Compound; Symmetry; Functional; Result
DyMnGe; Pnma; r2SCAN, with independent particles; "film extinction coefficient at 193 nm 2.08; film refractive index at 193 nm 1.65; absorber thickness for OD = 3 at λ = 193 nm 52 nm"
Cu3Ti4O12; Immm; r2SCAN+U with the gap of HSE06, with independent particles; "film extinction coefficient at 193 nm 1.13; film refractive index at 193 nm 1.45"